First-principles data

Within PET-OMAD-S (machine-learned potential), PtSeTe (P-3m1) (P-3m1 order with 25% unlike pairs) (remark: doubtful: it includes the strain energy of another functional's geometry) is found to have an energy relative to the P3̄m1 ordering with 50% unlike pairs of 10.27 meV/atom.